surface-chlorinated monoclinic HfO₂(1̄11) (Cl coverage: 9.2 atoms/nm²), ligand transfer Cl* + HBr → Br* + HCl, which hands Br to a top Hf atom (originally bonded to 4 O and 3 Cl), 1.31 nm² cell | rev-vdW-DF2//r2SCAN+rVV10 (remark: not checked against measurements; includes the strain of a crowded layer) | adsorption energy before reaction (negative if bound) -0.21 eV
clean InN(0001)-2×2 with In adatoms, reaction NH3(g) → NH2* + H* (dissociative adsorption; NH2 goes to the In rest atom and H to the In adatom) at an adatom and the nearest rest atom (bare In and bare In), 1.30 nm² cell | rev-vdW-DF2//r2SCAN+rVV10 (remark: not checked against measurements; its electronic state is in doubt) | adsorption energy before reaction (negative if bound) -1.17 eV
β-Si3N4(0001) with 6.0 F and 6.0 NH per nm², ligand transfer F* + GeCl4 → Cl* + GeFCl3, which hands Cl to a top Si atom (originally bonded to 3 N and 1 F), 1.50 nm² cell | rev-vdW-DF2//r2SCAN+rVV10 (remark: not checked against measurements) | adsorption energy before reaction (negative if bound) -0.33 eV | reaction energy (from the separated reactants to the separated products) 0.70 eV | reaction energy (from the separated reactants to the adsorbed products, before desorption) 0.33 eV | desorption energy of the gaseous product 0.38 eV
(100) silicon with a 2×1 dimer reconstruction and every dimer atom singly H-terminated, etch step (*Si)2(*SiH)SiH + CF3(g) → (*Si)2(*SiH)Si• + CHF3(g) (CF3• taking H), 1.18 nm² cell | HSE06-D3(BJ)//r2SCAN+rVV10 with a ωB97M-V cluster correction (remark: not checked against measurements) | adsorption energy before reaction (negative if bound) -0.14 eV | reaction energy (from the separated reactants to the separated products) -1.25 eV | reaction energy (from the separated reactants to the adsorbed products, before desorption) -1.41 eV | desorption energy of the gaseous product 0.15 eV
α-cristobalite SiO₂ cut along the (101) plane and hydroxylated to 4.9 Q³ Si–OH groups per nm², etch step (*CH2)2(*O)SiF + H2O(g) → (*CH2)2SiF(OH) + *OH (H2O breaking the Si-O back bond; CH2 in place of two of the site's O neighbours), 1.63 nm² cell | HSE06-D3(BJ)//r2SCAN+rVV10 with a ωB97M-V cluster correction (remark: not checked against measurements) | adsorption energy before reaction (negative if bound) -0.65 eV | reaction energy (from the separated reactants to the product) 0.36 eV
clean GaN(10-10), reaction Ga(CH3)3(g) → Ga(CH3)2* + CH3* (dissociative adsorption; Ga(CH3)2 goes to the N atom and CH3 to the Ga atom) at two top atoms that face each other across a trough (bare Ga and bare N), 1.32 nm² cell | r2SCAN+rVV10 (remark: not checked against measurements) | adsorption energy before reaction (negative if bound) -1.67 eV | reaction energy (from the separated reactants to the product) -2.01 eV
adsorbate-free TiN(100), reaction CCTBA → CO* + C11H10Co2O5* (dissociative adsorption), 1.16 nm² cell | RPBE//r2SCAN+rVV10 (remark: not checked against measurements; a bond of the adsorbed molecule has already changed) | adsorption energy before reaction (negative if bound) 0.54 eV
hydroxylated Al₂O₃(0001) of the α phase, with 15.3 bridging OH groups per nm², reaction O-H* + SnMe(NMe2)3 → O-SnMe(NMe2)2* + HNMe2 (first ligand exchange), 1.37 nm² cell | HSE06-D3(BJ)//r2SCAN+rVV10 (remark: not checked against measurements) | adsorption energy before reaction (negative if bound) -1.24 eV | reaction energy (from the separated reactants to the separated products, at the best site found) -1.54 eV | reaction energy (from the separated reactants to the adsorbed products, before desorption) -0.47 eV
hydroxylated In₂O₃ (bixbyite) (111), 3.4 bridging OH/nm^2, reaction O-H* + GaCl3 → O-GaCl2* + HCl (first ligand exchange), 1.78 nm² cell | rev-vdW-DF2//r2SCAN+rVV10 (remark: not checked against measurements) | adsorption energy before reaction (negative if bound) -2.28 eV
otherwise H-covered diamond(110), reaction H(g) + NH2* → NH* + H2(g) (abstraction by a radical) at a surface C atom, a neighbouring C bears H, 1.07 nm² cell | RPBE//r2SCAN+rVV10 (remark: not checked against measurements) | adsorption energy before reaction (negative if bound) -0.02 eV | reaction energy (from the separated reactants to the separated products) -0.63 eV | reaction energy (from the separated reactants to the adsorbed products, before desorption) -0.60 eV | desorption energy of the gaseous product -0.02 eV
bare In₀.₅Ga₀.₅As(110) slab, etch step CH2F2(g) → CH2F (on 1 As) + F (on 1 Ga) (CH2F2 breaking its C-F bond), 1.46 nm² cell | r2SCAN+rVV10 (remark: not checked against measurements; the alloy is an ordered stand-in) | adsorption energy before reaction (negative if bound) -0.41 eV | reaction energy (from the separated reactants to the product) -0.99 eV
Ge(111) saturated with one H on every outermost Ge atom, reaction Ge-H* + Si2Cl6 → Ge-Si(SiCl3)Cl2* + HCl (ligand exchange on a hydrogen-ended surface; SiCl3 = trichlorosilyl), 1.25 nm² cell | HSE06-D3(BJ)//r2SCAN+rVV10 with a ωB97M-V cluster correction (remark: not checked against measurements) | adsorption energy before reaction (negative if bound) -0.53 eV | reaction energy (from the separated reactants to the separated products) 0.17 eV | reaction energy (from the separated reactants to the adsorbed products, before desorption) -0.04 eV | desorption energy of the gaseous product 0.21 eV
five-coordinate site of α-AlF₃(011̄2), ligand transfer F* + BCl3 → Cl* + BFCl2, which hands Cl to a top Al atom (originally bonded to 5 F; already with 2 Cl in place of as many F), 1.92 nm² cell | rev-vdW-DF2//r2SCAN+rVV10 (remark: not checked against measurements) | adsorption energy before reaction (negative if bound) -0.85 eV
clean GaAs(001) with α-type c(4×4) reconstruction, reaction Si2H6(g) → SiH3* + SiH3* (dissociative adsorption; SiH3 goes to the Ga atom and SiH3 to the As atom) at the two atoms of one dimer (bare Ga and bare As), the dimer is the middle one of its block, 1.28 nm² cell | rev-vdW-DF2//r2SCAN+rVV10 (remark: not checked against measurements) | adsorption energy before reaction (negative if bound) -0.44 eV | reaction energy (from the separated reactants to the product) -0.74 eV
clean GaSb (110) facet, reaction In(CH3)3(g) → In(CH3)2* + CH3* (dissociative adsorption; In(CH3)2 goes to the Sb atom and CH3 to the Ga atom) at two bonded surface atoms (bare Ga and bare Sb), 1.58 nm² cell | r2SCAN+rVV10 (remark: not checked against measurements) | adsorption energy before reaction (negative if bound) -0.71 eV | reaction energy (from the separated reactants to the product) -1.68 eV
hydroxyl-terminated hexagonal La₂O₃(0001) with a surface OH density of 10.0 nm⁻², reaction O-Ta(NMe2)4* + H2O → O-Ta(NMe2)3(OH)* + HNMe2 (co-reactant's ligand exchange; following O-H* + Ta(NMe2)5 → O-Ta(NMe2)4* + HNMe2; the grafted Ta is bonded to one O of the surface), 1.20 nm² cell | r2SCAN+rVV10 (remark: not checked against measurements) | adsorption energy before reaction (negative if bound) -0.89 eV | reaction energy (from the separated reactants to the separated products) -0.47 eV | reaction energy (from the separated reactants to the separated products, at the best site found) -1.23 eV | reaction energy (from the separated reactants to the adsorbed products, before desorption) -1.03 eV | desorption energy of the gaseous product 0.56 eV
bare TiC(100), etch step CH3F(g) → CH3 (on 1 Ti) + F (on 1 Ti) (CH3F breaking its C-F bond), 1.21 nm² cell | r2SCAN+rVV10 (remark: not checked against measurements) | adsorption energy before reaction (negative if bound) -0.47 eV | reaction energy (from the separated reactants to the product) 0.34 eV | energy of the same dissociation (from the separated reactants to its lowest product found, which may be bonded otherwise than in the equation) -1.77 eV
Si0.5Ge0.5(100)-(2×1), with one H on each dimer atom, etch step H2O2(g) → H2O (near the surface, with no covalent bond to it) + O (on the site's neighbour Si and a further Si), with the surface's Si-Si parted (the first reaction of H2O2 near the Ge-Si back bond of (*Ge)(*Si)(*SiH)GeH), near the site: one Si that starts bonded to Si at 2.34, Si at 2.36, Si at 2.39 and Ge at 2.40 Å, 1.22 nm² cell | HSE06-D3(BJ)//r2SCAN+rVV10 with a ωB97M-V cluster correction (remark: not checked against measurements; one random arrangement of the alloy) | adsorption energy before reaction (negative if bound) -0.27 eV | reaction energy (from the separated reactants to the product) -5.05 eV
amorphous Si2N2O with 1.7 NH2, 3.4 OH and 3.4 NH per nm², etch step (*N)(*O)2Si(NH2) + HF(g) → (*O)2SiF(NH2) + *NH (HF breaking the Si-N back bond, with a neighbouring group of the surface as the proton's relay), at the Si that starts bonded to O at 1.63, O at 1.64, N at 1.71 and N at 1.72 Å, whose 1.72 Å bond breaks, 1.18 nm² cell | RPBE//r2SCAN+rVV10 (remark: not checked against measurements; one patch of a glass that a learned potential made; one site of one small amorphous model; the surface is metastable, as it has a lower form) | adsorption energy before reaction (negative if bound) -0.61 eV | reaction energy (from the separated reactants to the product, at the best site found) -0.09 eV
bare β-Ga₂O₃(010) surface, reaction NH3 → NH2* + H* (dissociative adsorption), 1.37 nm² cell | ωB97M-V//r2SCAN+rVV10 (remark: not checked against measurements) | adsorption energy before reaction (negative if bound) -1.96 eV | reaction energy (from the separated reactants to the product) -2.58 eV | reaction energy (from the separated reactants to the product, at the best site found) -2.90 eV
amorphous InGaZnO4 with 6.9 OH per nm², reaction O-H* + SnBr4 → O-SnBr3* + HBr (first ligand exchange), 1.16 nm² cell | r2SCAN+rVV10 (remark: not checked against measurements; one patch of a glass that a learned potential made) | adsorption energy before reaction (negative if bound) -1.84 eV | reaction energy (from the separated reactants to the separated products, at the best site found) -0.67 eV
clean InSb (110) facet, reaction PH2C(CH3)3(g) → PHC(CH3)3* + H* (dissociative adsorption; PHC(CH3)3 goes to the In atom and H to the Sb atom) at two bonded surface atoms (bare In and bare Sb), 1.80 nm² cell | r2SCAN+rVV10 (remark: not checked against measurements) | adsorption energy before reaction (negative if bound) -1.05 eV | reaction energy (from the separated reactants to the product) -0.29 eV
rutile TiO₂ (110) with no adsorbates, reaction AlMe3 → AlMe2* + Me* (dissociative adsorption), 1.15 nm² cell | ωB97M-V//r2SCAN+rVV10 (remark: not checked against measurements; sensitive to the slab's thickness) | adsorption energy before reaction (negative if bound) -1.65 eV | reaction energy (from the separated reactants to the product, at the best site found) -2.43 eV
hydroxylated wurtzite ZnO(10-10), with 3.0 terminal OH, 3.0 bridging OH and 3.0 H2O per nm², reaction O-H* + AlMe3 → O-AlMe2* + CH4 (first ligand exchange), 1.34 nm² cell | ωB97M-V//r2SCAN+rVV10 (remark: not checked against measurements) | adsorption energy before reaction (negative if bound) -1.59 eV | reaction energy (from the separated reactants to the separated products) -3.10 eV | reaction energy (from the separated reactants to the adsorbed products, before desorption) -3.34 eV | desorption energy of the gaseous product 0.24 eV
ZnF₂(110) plus one ZnF₂ unit, ligand transfer F* + SiHCl(CH3)2 → Cl* + SiHF(CH3)2, which hands Cl to the added Zn atom (originally bonded to 5 F), 1.65 nm² cell | rev-vdW-DF2//r2SCAN+rVV10 (remark: not checked against measurements) | adsorption energy before reaction (negative if bound) -0.98 eV | reaction energy (from the separated reactants to the adsorbed products, before desorption) -1.41 eV | reaction energy (from the separated reactants to the separated products, in the surface's lowest form found) -0.79 eV
amorphous form of AlOF, ligand transfer F* + SiBr4 → Br* + SiFBr3, which hands Br to a top Al atom (originally bonded to 4 F and 2 O), 1.39 nm² cell | r2SCAN+rVV10 (remark: not checked against measurements; one site of one small amorphous model; the starting site has a lower form) | adsorption energy before reaction (negative if bound) -0.66 eV | reaction energy (from the separated reactants to the separated products) -0.19 eV | reaction energy (from the separated reactants to the adsorbed products, before desorption) -0.06 eV
clean monoclinic ZrO₂(1̄11), reaction N2H4 → NHNH2* + H* (dissociative adsorption), 1.33 nm² cell | rev-vdW-DF2//r2SCAN+rVV10 (remark: not checked against measurements) | adsorption energy before reaction (negative if bound) -1.81 eV | reaction energy (from the separated reactants to the product) -0.98 eV | reaction energy (from the separated reactants to the product, at the best site found) -1.58 eV
SnF₄(001), ligand transfer F* + AlCl2(CH3) → Cl* + AlFCl(CH3), which hands Cl to a top Sn atom (originally bonded to 6 F), 1.65 nm² cell | HSE06-D3(BJ)//r2SCAN+rVV10 (remark: not checked against measurements) | adsorption energy before reaction (negative if bound) -1.15 eV | reaction energy (from the separated reactants to the separated products) -0.60 eV | reaction energy (from the separated reactants to the adsorbed products, before desorption) -1.60 eV | desorption energy of the gaseous product 1.00 eV
CoCl₂(101̄4), ligand transfer Cl* + CF3COOH → CF3COO* + HCl, which hands CF3COO to a top Co atom (originally bonded to 5 Cl), 1.49 nm² cell | rev-vdW-DF2//r2SCAN+rVV10 (remark: not checked against measurements) | adsorption energy before reaction (negative if bound) -0.71 eV | reaction energy (from the separated reactants to the separated products) 0.25 eV | reaction energy (from the separated reactants to the adsorbed products, before desorption) 0.06 eV | desorption energy of the gaseous product 0.19 eV | reaction energy (from the separated reactants to the separated products, in the surface's lowest form found) 0.24 eV
clean InAs(001)-(2×4)β2, reaction AsH3(g) → AsH2* + H* (dissociative adsorption; AsH2 goes to the In atom and H to the As atom) at a threefold atom at the trench's edge and the dimer atom that it bears (bare In and bare As), 2.96 nm² cell | r2SCAN+rVV10 (remark: not checked against measurements) | adsorption energy before reaction (negative if bound) -0.57 eV | reaction energy (from the separated reactants to the product) -0.85 eV
stepped (0001) surface of 4H-SiC (bilayer step height), all other surface sites capped by H, reaction H(g) + CH3* → CH4(g) (abstraction by a radical) at a surface C atom at a step's edge, a neighbouring C bears H, 2.62 nm² cell | ωB97M-V//r2SCAN+rVV10 (remark: not checked against measurements) | adsorption energy before reaction (negative if bound) 0.09 eV | reaction energy (from the separated reactants to the adsorbed products, before desorption) -1.40 eV | desorption energy of the gaseous product 0.17 eV
pristine tetragonal SrTiO₃(001) with TiO₂ termination, etch step PF3(g) → F (on 1 Ti) + PF2 (on 1 O and 1 Ti) (PF3 breaking its P-F bond), 1.21 nm² cell | r2SCAN+rVV10 (remark: not checked against measurements) | adsorption energy before reaction (negative if bound) -0.65 eV | reaction energy (from the separated reactants to the product) -2.17 eV